Calculated properties

rhombohedral WSTe (space group R3m, #160), two-dimensional crystal, 2-layer stack by r2SCAN (remark: doubtful) -> ionization energy 5.9 eV
tetragonal WSi2 (space group I4/mmm), (110) surface, 4.5 Å film by optB88-vdW -> density of states within about 0.2 eV of the Fermi energy 0.706 states/eV per atom